First-principles data

C2HfN2Ti3 (R3m, No. 160) | HSE12 | calculated electronic band gap 0.00 eV
(100)-oriented FeSc5 surface (C2/m, No. 12), film 10.2 angstroms in thickness | DFT (PBEsol) | E_vac − EF 3.14 eV
(100)-oriented HfSbTe surface (Immm, No. 71), film 7.7 angstroms in thickness | AM05 | calculated electronic band gap 0.00 eV
(11-20)-oriented Bi2NiPt surface (P-3m1, No. 164), film 6.4 angstroms in thickness | N12 (remark: doubtful) | density of electronic states g(E) within roughly 0.2 eV on either side of the Fermi level 0.678 states/eV per atom
Al15Co16W (Fm-3m, No. 225) | PBEsol+DMFT | largest paramagnetic-state d-shell local moment at long times 0.249 μB | maximum instantaneous local moment of a d shell 1.357 μB
LaYCu2O4 (P-3m1) | r2SCAN meta-GGA (remark: doubtful) | direction-averaged hole mass mh (harmonic mean) 2.966 mₑ
(100)-oriented CoLaN3 surface (P-1, No. 2), film 4.0 angstroms in thickness | HSE06 hybrid DFT | electron affinity 2.21 eV
BrKO3 (R3m, No. 160) | HSE06@PBE | calculated electronic band gap 5.01 eV
C3Mo2W4 (Cm, No. 8) | HSE12s | density of electronic states g(E) within roughly 0.4 eV on either side of the Fermi level 0.480 states/eV per atom
AlAuSe2 (C2/m, No. 12) | r²SCAN+SOC | calculated electronic band gap 1.48 eV
As3CuNi4Y2 (P-4m2, No. 115), neutral interstitial Y, supercell size: 30 atoms, reference: pure elements | r2SCAN meta-GGA | formation enthalpy 3.45 eV
O8Ta2Zn3 (C2/c, No. 15), P dopant on an O site (site 4 of 4), 1 of 16 replaced | HSE06 hybrid DFT | unit cell dimension a 9.116 angstrom | unit-cell edge length b 8.564 angstrom | c-axis lattice parameter 9.638 angstrom | average nearest-neighbor distance at the 3-coordinate dopant site 2.322 angstrom | ΔV_atom/V_atom 5.197 %
Fe4Ir, (110) film, about 9 Å thick ({310} on the underlying cubic axes), with Mn for the outermost Fe | HSE06 hybrid DFT | total magnetic moment per atom 2.79 μ_B/atom
Mn4TiZr, (10-10)-oriented film, thickness ~12 Å, Co replacing the outermost Mn atoms | r2SCAN meta-GGA (remark: doubtful) | density of electronic states g(E) within roughly 0.2 eV on either side of the Fermi level 0.948 states/eV per atom | degree of spin polarisation around EF -1.03 % | highest spin magnetic moment among all atomic sites 3.129 μB
Ge2O6SnZn (C2/c, No. 15) | r2SCAN meta-GGA | calculated minimum direct energy gap 2.745 eV
Al4As4GaSb (I-4m2, No. 119) | DFT (PBEsol) (remark: doubtful) | orientationally averaged electronic relative permittivity εr,∞ 11.20 | static refractive index n(0) averaged over directions 3.347
Al3AsNP (P1, No. 1), Sb dopant on a P site (site 2 of 2), 1 of 8 replaced | HSE06 hybrid DFT (remark: doubtful: the cell isn't fully relaxed) | substitution energy E_sub 2.14 eV
Y10Sn3Te3 (P-62m), neutral Sn-on-Te antisite, 32-atom cell, from the pure elements | DFT (PBEsol) | formation enthalpy 0.68 eV
(100)-oriented AlNi7 surface (I4/mmm, No. 139), film 3.5 angstroms in thickness | DFT (PBEsol) | total magnetic moment per atom 0.46 μ_B/atom
Ag4Al5 (P-1, No. 2) | r2SCAN meta-GGA | unit cell dimension a 4.956 angstrom | unit-cell edge length b 5.032 angstrom | c-axis lattice parameter 7.321 angstrom
Au2Ba4CuZn (Cm, No. 8) | r2SCAN meta-GGA | cell volume per atom 34.1 A^3/atom
(110)-oriented Mn2O8Sn3 surface (C2/m, No. 12), film 10.5 angstroms in thickness | DFT (PBEsol) | E_vac − EF 5.14 eV
Mo4Se10Ta (P1, No. 1), W dopant on a Mo site (site 3 of 4), 1 of 8 replaced | BEEF-vdW (remark: doubtful: it includes the strain energy of another functional's geometry) | substitution energy E_sub 0.41 eV
(001)-oriented strontium fluorotitanate surface (Fm-3m, No. 225), film 12.8 angstroms in thickness | DFT (PBEsol) | electron affinity 4.30 eV
(010)-oriented Hf2N3Y2 surface (C2/m, No. 12), film 8.4 angstroms in thickness | r²SCAN+SOC | density of electronic states g(E) within roughly 0.2 eV on either side of the Fermi level 0.451 states/eV per atom
V3Cr5 (P4/mmm) | DFT-LDA (remark: doubtful: it includes the strain energy of another functional's geometry) | enthalpy of formation -0.07 eV per atom
Y3ScAl4 (P4/mmm), (110) surface, 12.4 Å film | mBEEF | E_vac − EF 3.61 eV
LaSiZn (P63/mmc, No. 194), neutral C interstitial defect, 36-site supercell | r²SCAN+SOC | density of electronic states g(E) within roughly 0.4 eV on either side of the Fermi level 0.468 states/eV per atom
(110)-oriented CuO6Y3 surface (P-1, No. 2), film 11.5 angstroms in thickness | DFT (PBEsol) | electron affinity 4.96 eV
La4BiAs2 (P21/m) | HISS | density of electronic states g(E) within roughly 0.4 eV on either side of the Fermi level 0.597 states/eV per atom
(010)-oriented Al2As4Ba2Mg surface (C2/m, No. 12), film 4.0 angstroms in thickness | HSE06 hybrid DFT | electron affinity 2.08 eV
Ag3PS4 (Pmn21), Se substituting for Ag (site 1 of 2), 1 in 12 | r2SCAN meta-GGA | unit cell dimension a 7.946 angstrom | unit-cell edge length b 6.775 angstrom | c-axis lattice parameter 6.456 angstrom | average nearest-neighbor distance at the 4-coordinate dopant site 2.749 angstrom | ΔV_atom/V_atom 1.113 %